First-principles data

4H-SiC:Al ([Al] = 10^18.4 cm⁻³, growth temperature 1650 °C, anion share 1) / HSE06 defect energies in mass action (remark: in holes, at the solubility limit) / log10 of the maximum achievable doping in cm⁻³ 18.37
SnS doped to 10^19.4 cm⁻³ with sodium, grown at 380 °C in 10^−4 bar of hydrogen with the anion chemical potential a fraction 1 of the way from the anion-poor to the anion-rich limit, and subsequently annealed at 350 °C / HSE (33% exact exchange) defect energies in mass action (remark: hydrogen from H2 or its compound with the anion, whichever gives it the lower chemical potential; in holes, at the solubility limit) / log10 of the maximum achievable doping in cm⁻³ 19.37
WS2 containing 10^19.5 Nb atoms/cm³, grown at 1100 °C and anion richness 0.85 (0 = anion-poor, 1 = anion-rich) / r2SCAN (remark: in holes, at the solubility limit) / log10 of the maximum achievable doping in cm⁻³ 20.87